{"formula": "a-InGaZnO4 (cooling rate 270 K/ps)", "case": "O atom (bonded to 2 In, 1 Ga and 1 Zn; 3.88 Å from the defect) at an O vacancy (charge 0; the missing O was bonded to 1 In, 1 Ga and 2 Zn; nearest metals Zn at 1.8 Å, Ga at 1.9 Å, In at 2.0 Å, Zn at 2.5 Å and Zn at 3.7 Å)", "xc": "HSE06 on r²SCAN geometries", "remark": "such values missed their lab check; a learned potential made the glass", "quadrupole coupling C_Q of ¹⁷O [MHz]": 2.59}